Computed values

When RuNOF$_{3}$ in Aea2 is calculated with HSE, the theoretical least direct gap is 3.38 eV.
When ScTiSbO$_{6}$ in P312 is calculated with r²SCAN, the shear modulus is 90 GPa and the Young's modulus is 231 GPa.
When CrRu(BO$_{3}$)$_{2}$ in R$\bar{3}$ is calculated with r2SCAN+U, the bulk modulus is 219 GPa.
Experiment gives MgTe (P63mc) a band gap of 3.49 eV (β, wurtzite, direct). We ran HSE06+D3 on wurtzite magnesium telluride in P6$_{3}$mc and found that its theoretical band gap is 3.57 eV.